Simulation summary

## Ge1 Sc4 Te3 (space group R-3m), spin-orbit: if heavy
the bands' velocities (r2SCAN, with PBEsol's spin-orbit correction) results
plasma energy in r2SCAN, with any correction for spin-orbit coupling: 3.12 eV

## Al7 Ge1 Sr2(113) surface (space group P4mm)
DFT (r2SCAN) results
surface energy: 0.78 J/m2